Computed values

| formula | symmetry | case | theory | remark | result |
|---|---|---|---|---|---|
| Ga4Sb3P | P-43m | - | PBEsol | - | density of states within about 0.2 eV of the Fermi level 0.020 states/eV per atom; shear modulus (Hill average) 34.13 GPa; Young's modulus (Hill average) 85.49 GPa; elastic constant C11 90.36 GPa; elastic constant C12 41.13 GPa; elastic constant C44 42.48 GPa |
| rhombohedral HgGeO3 | #155 | under 6 GPa | LDA | doubtful | density of states within about 0.2 eV of the Fermi level 0.028 states/eV per atom |
| monoclinic MoTi3Si3Ge | #6 | - | PBEsol | - | density of states within about 0.2 eV of the Fermi level 0.632 states/eV per atom |
| orthorhombic Cu2SeBr2 | #47 | - | r2SCAN+rVV10 | - | density of states within about 0.2 eV of the Fermi level 0.780 states/eV per atom |
| tetragonal Mo2Ta | #139 | - | PBE | - | density of states within about 0.2 eV of the Fermi level 0.428 states/eV per atom; Drude plasma energy (mean over directions) 6.878 eV; Drude plasma energy (in the basal plane) 7.088 eV; Drude plasma energy (along c) 6.435 eV; resistivity times mean free path, ρλ (mean over directions) 9.149 10⁻¹⁶ Ω m²; resistivity times mean free path, ρλ (in the basal plane) 8.696 10⁻¹⁶ Ω m² |
| hcp copper | #194 | ε_biax = -2% in the (0001) plane | PBEsol | - | density of states within about 0.2 eV of the Fermi level 0.319 states/eV per atom; mean Fermi velocity 10.21 10⁵ m/s; energy relative to the unstrained cell 10.96 meV/atom; mean in-plane stress, positive in tension -7.839 GPa |
| trigonal ordered Ta0.5Nb0.5N | #156 | - | PBEsol | - | density of states within about 0.2 eV of the Fermi level 0.253 states/eV per atom; mean Fermi velocity 3.267 10⁵ m/s |
| rhombohedral Au2AgSb | #166 | under 4.5 GPa | LAK | - | density of states within about 0.2 eV of the Fermi level 0.369 states/eV per atom |
| RhNi2Cu2Al5 | Cm | - | PBEsol | - | density of states within about 0.2 eV of the Fermi level 0.359 states/eV per atom |
| orthorhombic MoNb | #65 | - | PBE | - | density of states within about 0.2 eV of the Fermi level 0.640 states/eV per atom; mean Fermi velocity 7.491 10⁵ m/s |
| La2RuAlO6 | P4/mmm | at 3 GPa | PBE | - | density of states within about 0.2 eV of the Fermi level 0.352 states/eV per atom; largest spin moment on one atom 0.000 μB |
| rhombohedral Hf3O | #167 | - | PBE | doubtful | density of states within about 0.2 eV of the Fermi level 0.316 states/eV per atom |